## a-B0.9Al0.1O1.5 on Si
r2SCAN results
remark: a learned potential made the glass; this method failed its lab check
density of the insulating layer: 1.621 g/cm^3
optical permittivity of the dielectric: 1.967

## Ag(001) on a TiSi-terminated Ti5Si3(0001) substrate
r²SCAN+rVV10 results
reversible work per unit area to separate the interface into two free surfaces: 2.17 J m-2
adhesion work (no more than twice the surface energy of the metal): 2.17 J m-2
contact angle: 47 deg
interlayer distance at the interface: 2.16 Å